Simulation summary

At the optB86b-vdW level, an Ac_Sc^0 center in AcScO3 (space group Imma) (30 atoms per supercell, pure elements as reference) (remark: doubtful: it includes the strain energy of another functional's geometry) shows a defect formation enthalpy ΔHf of 4.44 eV.
According to HSE06, a V_Au^0 center in Ta3Au2 (space group I4/mmm) (supercell size: 25 atoms, chemical potential limit: Ta-rich) (remark: doubtful: it includes the strain energy of another functional's geometry) has a defect formation enthalpy ΔHf of 1.52 eV.
At the mBEEF level, a V_Ga^0 center in Sc5Ga2N7 (space group C2/m) (42 atoms per supercell, pure elements as reference) (remark: doubtful: it includes the strain energy of another functional's geometry) shows a defect formation enthalpy ΔHf of 5.14 eV.
According to LDA, a W_Te^0 center (site 1 of 3) in NbW3S5Te3 (space group P3m1) (36 atoms per supercell, pure elements as reference) (remark: doubtful: it includes the strain energy of another functional's geometry) has a defect formation enthalpy ΔHf of 4.11 eV.
According to SevenNet-0 (machine-learned potential), a V_Ge^0 center in Ba9Ge4O (space group C2/m) (28 atoms per supercell, pure elements as reference) has a defect formation enthalpy ΔHf of 1.35 eV.
At the HSE06 level, an In_Sc^0 center in Sc2In2GaN5 (space group R-3m) (30 atoms per supercell, pure elements as reference) shows a defect formation enthalpy ΔHf of 4.91 eV.
At the AM05 level, a V_Ba^0 center in BaSnZnSb2 (space group Cc) (30 atoms per supercell, pure elements as reference) (remark: doubtful: it includes the strain energy of another functional's geometry) shows a defect formation enthalpy ΔHf of 3.07 eV.
At the r2SCAN+rVV10 level, a neutral In-on-As antisite (site 2 of 2) in In6P2As3Sb (space group P-4m2) (24-atom cell, from the pure elements) shows a defect formation enthalpy ΔHf of 2.43 eV.
According to HSE06, a V_Se^0 center (site 4 of 5) in Hg6SSe5 (space group Cm) (24 atoms per supercell, pure elements as reference) (remark: doubtful: it includes the strain energy of another functional's geometry) has a defect formation enthalpy ΔHf of 1.31 eV.
At the rVV10 level, a Sn_Hf^0 center (site 2 of 2) in Hf2TiSnS8 (space group P3m1) (36 atoms per supercell, pure elements as reference) shows a defect formation enthalpy ΔHf of 4.15 eV.
At the PET-OMat-S (machine-learned potential) level, a H_i^0 center in antifluorite Li2S (supercell size: 48 atoms, chemical potential limit: S-rich) shows a defect formation enthalpy ΔHf of 1.91 eV.
At the BEEF-vdW level, neutral antisite Re on the S sublattice (site 2 of 4) in TaNb2ReS8 (space group Imm2) (24-atom cell, chemical potentials of the pure elements) (remark: doubtful: it includes the strain energy of another functional's geometry) shows a defect formation enthalpy ΔHf of 4.31 eV.